First-principles data

At the r2SCAN meta-GGA level, the (0 1 3) NdGeSi surface (Imma) (outermost layer Si, subsurface Ge) shows a surface energy of 0.70 J m⁻².
At the r2SCAN meta-GGA level, the (1 0 0) Y2OS2 surface (P2_1/c) (outermost layer S, subsurface Y) shows a surface energy of 0.93 J m⁻².
According to r2SCAN+rVV10, the (0 1 0) Bi4InS7 surface (Cm) (outermost layer Bi4InS7, subsurface Bi4InS7) has a surface energy of 0.41 J m⁻².
At the r2SCAN+rVV10 level, the (0 0 1) ordered Sn0.25Ge0.75Te surface (Pmmm) (outermost layer a half-occupied layer of GeTe, subsurface GeTe and SnTe) shows a surface energy of 0.43 J m⁻².
According to r2SCAN meta-GGA, the (1 0 0) Fe5Al6 surface (Immm) (outermost layer Fe5Al6, subsurface Fe5Al6) has a surface energy of 1.69 J m⁻².
According to r2SCAN meta-GGA, the (10-14) surface of BaCu2Ga (R-3m) (ending in Cu over BaGa) has a surface energy of 0.79 J m⁻².
According to r2SCAN meta-GGA, the (1 0 1) LaRhIn5 surface (P4/mmm) (outermost layer a half-occupied layer of La, subsurface In) has a surface energy of 1.01 J m⁻².
According to r2SCAN meta-GGA, the (0 0 1) BaPdF4 surface (I4/mcm) (outermost layer a half-occupied layer of Pd, subsurface 2 F) has a surface energy of 0.29 J m⁻².
At the r2SCAN+U level, the (0 1 0) MgCo2(PO4)2 surface (P2_1/c) (outermost layer CoO (out of CoO2), subsurface PO, O (out of CoO2) and O) shows a surface energy of 1.19 J m⁻².
According to r2SCAN meta-GGA, the (1 1 0) Ca2ZrTiGe2O10 surface (P-1) (outermost layer O, subsurface O, O, O and Ca2ZrTiGe2O2) has a surface energy of 0.84 J m⁻².
At the r2SCAN+rVV10 level, the (110) surface of Y5AlTe4 (I4/m) (ending in Te over Y and Te) shows a surface energy of 0.76 J m⁻².
At the r2SCAN meta-GGA level, the (0 0 1) Au4Ga3 surface (I4/mmm) (outermost layer Ga, subsurface Au) shows a surface energy of 1.12 J m⁻².